First-principles data

Crystal & Symmetry & Case & Theory & Remark & Principal ²⁷Al hyperfine value (smallest in size) [MHz] & Principal ²⁷Al hyperfine value (middle in size) [MHz] & Principal ²⁷Al hyperfine value (largest in size) [MHz] \\
\hline
wurtzite aluminum nitride & P6$_{3}$mc, hexagonal & mercury incorporated on the aluminum sublattice (Hg$_{\mathrm{Al}}$), charge +1, spin 1, about Cs symmetry, nucleus: Al with 4 N at 1.88 to 1.90 Å, 1.9 Å from the atom with the most spin, mean of 2 alike & HSE06 hybrid DFT & the isotropic part lacks core polarization & -9.23 & -10.3 & -10.3 \\